First-principles data

lead hafnium titanium oxide Pb2HfTiO6 (space group Pmm2), uniaxial strain ∥ [010]: +2%, transverse dimensions constant | GGA-PBEsol (remark: doubtful) | electron effective mass: 1.09 electron masses
V6GeSi (space group Pm-3), [001] axis strained uniaxially by +0.5% | GGA-PBE | volume: 13.3 Å³ per atom
rutile vanadium(IV) oxide, [100] axis strained uniaxially by +2% | GGA-PBEsol | density of states within about 0.2 eV of the Fermi level: 0.510 states/eV per atom | spin polarisation near the Fermi level: 81.68 % | largest spin moment on one atom: 0.799 μB | energy relative to the unstrained cell: 1.806 meV/atom | uniaxial stress, positive in tension: 3.130 GPa
magnesium zinc tin oxide MgZnSn2O6 (space group R3), keeping the CdZnSn2O6 lattice | GGA-PBEsol (remark: doubtful) | hole mass (harmonic mean over directions): 2.998 m_e